First-principles data

PtCuAu6 (Fm-3m) by DFT-r2SCAN => enthalpy of formation 0.00 eV per atom